[r2SCAN+rVV10, with independent particles] CaIn2Sb2 [P63/mmc, hexagonal]: film k at 193 nm = 1.99, real part of the film's complex refractive index at 193 nm = 0.76
[G0W0 from r2SCAN (with r2SCAN's spin-orbit coupling added)] Sr3Ge2O7 [I4/mmm, tetragonal]: calculated direct QP gap (G₀W₀+SOC) = 4.55 eV, calculated offset of the smallest direct gap above the band gap in G0W0 with SOC = 0.55 eV
[r2SCAN] Ni5GaS [P4/mmm, tetragonal]: ρ(300 K) = 32.3 μΩ cm
[r2SCAN] beta-MoB2(01-15) slab [R-3m, rhombohedral]: vacuum work function = 4.42 eV